Calculated properties

cuprous selenide (P42₁2, no. 90) was studied in r2SCAN+rVV10, where its energy of formation equals -0.09 eV/atom. When Cu2Se (α) is measured, the formation enthalpy is -0.205 eV/atom (298.15 K, direct synthesis calorimetry). AuCuSe (I4₁/a, no. 88) was studied in r2SCAN+rVV10, where its energy of formation equals 0.16 eV/atom. Cu2Mo2S5 (P312) was studied in r2SCAN+rVV10, where its energy of formation equals -0.68 eV/atom. GeMo₂N₄ (Cmc2₁, no. 36) was studied in r²SCAN, where its energy of formation equals -0.38 eV/atom. Within r2SCAN+U+rVV10, F₇FeZr (P2₁, no. 4) is found to have an energy of formation of -3.41 eV/atom. Within r²SCAN, AuO₄Ta (C2/c, no. 15) is found to have an energy of formation of -1.81 eV/atom. Within r²SCAN, BLaRh (Pmma, no. 51) is found to have an energy of formation of -0.68 eV/atom. P₄Sr₃Y₂ (Pmc2₁, no. 26) was studied in r²SCAN, where its energy of formation equals -1.49 eV/atom.